DFT results

ordered Hg₀.₇₅Zn₀.₂₅Se₀.₂₅Te₀.₇₅ [Pmm2], +2.4% biaxial strain in (001), no Poisson relaxation / PET-OMAD-S (machine-learned potential) / lowest zone-centre optic mode frequency (negative when imaginary): 21.54 cm^-1
EuY₂O₄I [P4/mmm], lattice fixed to that of EuSb₂O₄I / HSE06 / net spin moment: 0.75 μB/atom
PtPdZn [I4mm] / PBEsol / elastic stiffness constant C13: 187.6 GPa / elastic stiffness constant C33: 233.1 GPa / elastic stiffness constant C44: 100.3 GPa / direction-averaged Drude plasma frequency: 6.888 eV / in-plane Drude plasma frequency: 7.114 eV / c-axis unscreened plasma energy: 6.413 eV
Y3ZnAl2 [P4/mmm] / HSE06 / density of states within about 0.4 eV of the Fermi energy: 0.395 states/eV per atom